Crystal; Space group; System; Theory; Result
Cu4Mn13Al11Te32; P-4; -; r²SCAN+rVV10; formation energy from the elements -0.48 eV atom⁻¹
LuV(BO3)2; R-3; temperature: 300, grain: 50; Boltzmann equation in PET-OMat, on a structure that the potential relaxed and DFT didn't; "average fractional linewidth Γ/ω at room temperature from the phonon BTE with an ML potential 1.44 %; ratio of coherences' conductivity κ_C to total lattice thermal conductivity at room temperature (Boltzmann equation, machine-learned force field) 4.13 %; τ_4ph⁻¹/τ_tot⁻¹ for heat-carrying phonons at room temperature (machine-learned potential, Boltzmann equation) 3.8 %; κ-weighted median phonon MFP (MLIP, BTE, 300 K) 50.8 nm"